When CaCl2F8 in P4/mcc, no. 124 is calculated with DFT-HSE06, the computed energy band gap is 5.29 eV.

When Cu2NiWS5 in C2 is calculated with r²SCAN+rVV10, the largest local moment is 0.94 Bohr magnetons, the μ0M is 0.00 T and the E(lowest non-FM order) − E(FM) is -31 meV per magnetic atom.

We ran DFT-r2SCAN on Cs15Bi(PO4)4Se4 in P1 and found that its computed energy band gap is 1.04 eV.

We ran DFT-r2SCAN on alpha-AgSbS2 in C2/c, no. 15 and found that its bulk modulus B is 26 GPa.